First-principles data

| compound | space group | method | result | experiment |
|---|---|---|---|---|
| fcc Ag | - | MACE-MPA-0 (machine-learned potential) | shear modulus (Hill average) 26.23 GPa; Young's modulus (Hill average) 71.15 GPa; elastic constant C11 100.3 GPa; elastic constant C12 73.51 GPa; elastic constant C44 40.99 GPa; Poisson's ratio (Hill average) 0.356 | shear modulus = 27 GPa (isotropic), Young's modulus = 75.8 GPa (298 K), C11 = 123 GPa, C12 = 93.4 GPa (fcc, 298 K), C44 = 43.7 GPa (single crystal), Poisson's ratio = 0.38 (fcc) |
| ordered Sr0.25Ca0.75Pb3 | Im-3m | PET-OMAD-S (machine-learned potential) | shear modulus (Hill average) 14.96 GPa; Young's modulus (Hill average) 39.81 GPa; highest zone-centre vibration of the computed cell 141.3 cm⁻¹; energy of mixing from SrPb3 and CaPb3 in the Pm-3m structure -0.268 meV/atom; Poisson's ratio (Hill average) 0.331; longitudinal speed of sound in a polycrystal 2.481 km/s | - |
| Mg3ZnSe2S2 | P4/mmm | SevenNet-l3i5 (machine-learned potential) | shear modulus (Hill average) 37.44 GPa; Young's modulus (Hill average) 95.90 GPa | - |
| InGaAlP3 | P3m1 | PET-OMat-S (machine-learned potential) | shear modulus (Hill average) 40.18 GPa; Young's modulus (Hill average) 101.4 GPa; elastic constant C11 128.6 GPa; elastic constant C12 42.88 GPa; elastic constant C13 36.96 GPa; elastic constant C33 147.8 GPa | - |
| Zr2CN | P4/mmm | MACE-MPA-0 (machine-learned potential) | shear modulus (Hill average) 179.7 GPa; Young's modulus (Hill average) 437.0 GPa; energy of mixing from ZrN and ZrC in the Fm-3m structure -62.77 meV/atom | - |
| Nb3CN2 | Immm | PET-OMat-S (machine-learned potential) | shear modulus (Hill average) 144.0 GPa; Young's modulus (Hill average) 368.2 GPa; Poisson's ratio (Hill average) 0.279; longitudinal speed of sound in a polycrystal 7.742 km/s; transverse speed of sound in a polycrystal 4.288 km/s; elastic Debye temperature 634.4 K | - |
| Pd2Au3 | C2/m | PET-OMat-S (machine-learned potential) | shear modulus (Hill average) 31.95 GPa; Young's modulus (Hill average) 89.48 GPa | - |
| L12 Ag3Au | Pm-3m | PET-OMat-S (machine-learned potential) | shear modulus (Hill average) 23.43 GPa; Young's modulus (Hill average) 65.04 GPa; energy of mixing from Ag and Au in the Fm-3m structure -55.22 meV/atom | - |